Calculated properties

Y4PN3 (Pm-3m)
functional: GGA-PBE
remark: doubtful: the cell and its end members may not have kept one structure
formation energy referenced to the Fm$\bar{3}$m phases of YN and YP: 283.9 meV atom⁻¹

Y$_4$P$_3$N (Pm$\bar{3}$m, cubic)
functional: GGA-PBE
remark: doubtful: the cell and its end members may not have kept one structure
formation energy referenced to the Fm$\bar{3}$m phases of YN and YP: 215.9 meV atom⁻¹